Crystal, System, Method, Remark, "Log10 of the rate per bond in s⁻¹ (in equilibrium with the gas at 1 bar, 400 °C)", "Log10 of the rate per bond in s⁻¹ (in equilibrium with the gas at 1 bar, 900 °C)"
amorphous phase of ZrSiO4, "reaction Si-O + H2 → Si-H + H-O of one molecule with one Si-O bond, at one 1.67 Å bond picked as typical, with the attacked Si bonded to 4 O, and the leaving O to 1 Si and 2 Zr at angles of 126° and 129° to the bond", transition-state theory on r2SCAN+rVV10, not checked against measurements; a learned potential made the glass; the search is unsure in glasses with a metal; no tunnelling or back reaction, -12.4, -4.3